vdW-DF3-opt2 run on copper zinc hafnium sulfide Cu₂ZnHfS₄ in No. 111 finished: E_form = -0.88 eV/atom
GAM run on Sc-Ni-Sn compound ScNiSn in No. 62, (100) facet, t_film = 6.6 Å finished: average DOS within approximately ±0.2 eV of the Fermi level = 0.703 states/eV per atom
PBEsol+DMFT run on TiTaNbRh in F-43m, (110) surface, 8.9 Å film finished: computed energy band gap = 0.00 eV
DD-r2SCANH run on Mg2Cd2ZnS5 in Imm2, As substituting for S (site 5 of 5), 1 in 15 (remark: doubtful) finished: computed largest energy gap near the Fermi level = 1.610 eV
PBEsol run on In3SbTe2 in C2/m, Se substituting for Te, 1 in 10 finished: energy of substitution = -0.27 eV
r2SCAN run on Y₃PtAuAgIn₃ in No. 143, neutral H in an interstitial position, 27-atom supercell, referenced to the pure elements finished: energy of formation = -0.38 eV
N12-SX run on GaAl4P4As in Imm2, (100) surface, 7.8 Å film finished: computed direct band gap = 2.056 eV
HSE06 run on Ru-Ir compound RuIr₃ in No. 123, (110) facet, t_film = 7.6 Å finished: computed energy band gap = 0.00 eV
MS-PBEl run on Cu2HfP2 in P-3m1, (10-11) surface, 8.6 Å film finished: computed energy band gap = 0.00 eV
PBEsol run on ordered K₀.₈Na₀.₂At in No. 166 (remark: without LO-TO splitting) finished: top zone-centre optical mode = 137 cm⁻¹
PBEsol run on ordered LaCuAl₂.₅Ga₀.₅ in No. 38 finished: speed of sound (longitudinal, polycrystalline) = 5.603 km/s, S-wave velocity of the polycrystalline material = 3.320 km/s, Debye characteristic temperature from elastic data = 410.0 K
HSE06 run on BaGeAs, (112̄0) thin film, roughly 9 Å in thickness, outermost As sites occupied by Al finished: average DOS within approximately ±0.2 eV of the Fermi level = 0.407 states/eV per atom
r2SCAN run on CdAl2SnO6 in R3, neutral Al vacancy (site 1 of 2), 40-atom cell, from the pure elements finished: energy of formation = 12.21 eV
PET-OMat-S (machine-learned potential) run on ordered HgSe₀.₂₅Te₀.₇₅ in No. 31, Se-site P, site fraction 1/4 finished: energy of substitution = 0.96 eV
LDA run on Ca-Ir-Rh-Al compound CaIr₂RhAl₄ in No. 166 finished: average DOS within approximately ±0.2 eV of the Fermi level = 0.244 states/eV per atom
r2SCAN run on Sc4ZrCu in P4/mmm finished: average DOS within approximately ±0.4 eV of the Fermi level = 1.227 states/eV per atom
r2SCAN run on Ca-Ru-Ga compound Ca₂RuGa₃ in No. 194, (101̄0) facet, t_film = 4.7 Å finished: average DOS within approximately ±0.2 eV of the Fermi level = 0.669 states/eV per atom
optB88-vdW run on TlMnSbI6 in P312, neutral Li interstitial, 27-atom cell finished: computed largest energy gap near the Fermi level = 1.481 eV, computed energy of the lowest unoccupied state relative to the highest occupied state = 0.000 eV
HSEsol run on Ba-Cu-Al compound BaCu₂Al in No. 194, (101̄0) facet, t_film = 11.1 Å finished: work function = 2.70 eV
PET-OMat-S (machine-learned potential) run on Y-Co-Zn compound Y₂Co₂Zn in No. 71 finished: G_Hill = 31.58 GPa, VRH-averaged elastic modulus E = 84.57 GPa, Poisson's ratio (Voigt–Reuss–Hill average) = 0.339, speed of sound (longitudinal, polycrystalline) = 4.451 km/s, S-wave velocity of the polycrystalline material = 2.198 km/s, Debye characteristic temperature from elastic data = 278.6 K
r2SCAN run on Hf2Ti2BiSb in I4mm, (100) surface, 7.9 Å film finished: work function = 3.98 eV
r2SCAN run on La₄Si₂Sb in No. 122, Si-site Cu, site fraction 1/8 finished: a-axis lattice constant = 9.509 angstrom, c-axis length = 9.373 angstrom, average distance from the dopant site to its 8 nearest neighbors = 3.277 angstrom, lattice volume change on a per-atom basis = -0.371 %
PBEsol run on Ba-Ca compound Ba₅Ca, (101̄0) thin film, film thickness ca. 13 Å, Miller–Bravais indices {11-20} in the hexagonal parent, La substitution at the outermost Ba positions finished: work function = 2.86 eV
r2SCAN+rVV10 run on Pd2Si in P-62m finished: average DOS within approximately ±0.4 eV of the Fermi level = 0.207 states/eV per atom
r2SCAN run on AuAsTe(010) slab in No. 8, t_film = 10.0 Å finished: computed energy band gap = 0.00 eV
r2SCAN run on calcium copper zinc germanide Ca₂Cu₃ZnGe₄ in No. 115, neutral antisite Ge on the Cu sublattice (5-fold site), 30-atom supercell, referenced to the pure elements finished: energy of formation = 0.59 eV
HSE06+D3(BJ) run on ordered Hf₀.₇₅Zr₀.₂₅Se₂ in No. 166 finished: mh* (harmonic average over directions) = 0.255 m_e, maximum zone-centre vibrational frequency of the computational cell = 247.0 cm⁻¹, enthalpy of mixing ΔH_mix from the R3̄m end members ZrSe₂ and HfSe₂ = 0.476 meV per atom
PET-OMat-S (machine-learned potential) run on strontium copper germanide Sr₂CuGe₂ in No. 12 finished: G_Hill = 27.34 GPa, VRH-averaged elastic modulus E = 67.59 GPa, Poisson's ratio (Voigt–Reuss–Hill average) = 0.236, speed of sound (longitudinal, polycrystalline) = 4.006 km/s, S-wave velocity of the polycrystalline material = 2.354 km/s, Debye characteristic temperature from elastic data = 262.7 K
r2SCAN+SOC run on Pt-Pd-Bi compound PtPd₃Bi₈ in No. 148 (remark: doubtful: it includes the strain energy of another functional's geometry) finished: E_form = -0.16 eV/atom
PBEsol run on CaTeO₄ in No. 13, Ca-site Mg, site fraction 1/8 finished: computed largest energy gap near the Fermi level = 1.891 eV, computed energy of the lowest unoccupied state relative to the highest occupied state = 1.891 eV
PBEsol run on HfZn3Ga3 in R-3m finished: E_form = -0.19 eV/atom
LDA run on Mg2LaPt2 in I4/mmm, (100) surface, 10.2 Å film (remark: doubtful) finished: average DOS within approximately ±0.2 eV of the Fermi level = 0.384 states/eV per atom